Q: What does r²SCAN give for Ca3Co3N5 (P-1, #2)?
A: The calculated electronic band gap is 0.00 eV.

Q: What does r²SCAN give for Pr3RuO7 (Amm2)?
A: The elastic tensor component C11 is 247 GPa, the elastic tensor component C12 is 122 GPa, the elastic tensor component C13 is 64.2 GPa, the elastic tensor component C22 is 275 GPa, the elastic tensor component C23 is 102 GPa and the elastic tensor component C33 is 96.3 GPa.

Task: estimate the r²SCAN result for N3SnZr4 (P63/mmc, #194).
Answer: bulk modulus B 189 GPa

Q: What does r2SCAN+U+rVV10 give for Cs2WBr4Cl2 (C2/m)?
A: The ΔEf is -1.45 eV per atom.

Task: estimate the r2SCAN+rVV10 result for Ba4Fe3Se10 (P21/c, #14).
Answer: ratio of bulk to shear moduli (K/G) 1.82, P-wave velocity VP 3.58 km/s, shear-wave speed cs 2.02 km/s, average sound velocity 2.24 km/s, Debye temperature 223 K and lower limit of lattice thermal conductivity 0.47 W/m·K

Q: What does r2SCAN+rVV10 give for As2La6SSe3 (C2/m, #12)?
A: The shear modulus of elasticity is 41.5 GPa, the Young's modulus is 105 GPa, the Poisson's coefficient ν is 0.27, the calculated density is 6.17 g/cm^3, the bulk modulus (K) is 75.5 GPa and the universal anisotropy is 1.7.

Task: estimate the r²SCAN result for CoLa2 (P-1, #2).
Answer: average volume of lanthanum atoms by Bader partitioning 32.8 Å^3 and average volume of cobalt atoms by Bader partitioning 21.5 Å^3

Q: What does r²SCAN give for AgAu2Zn (Cmmm)?
A: The colour parameter L* is 89, the a* is 0.00, the CIE b* is 16 and the C* value in CIELAB color space is 16.